1. CF2 on a 2×2 InP(100) surface terminated in P dimers, one H per dimer, molecularly adsorbed at 0.72 per nm²: r2SCAN+rVV10 (remark: at best metastable, as a reacted form is lower in r2SCAN+rVV10; a bond of the surface opens) shortest bond from adsorbate C to surface In 2.23 Å, shortest bond from adsorbate C to surface P 1.88 Å, largest change in C-F bond length on adsorption 0.098 Å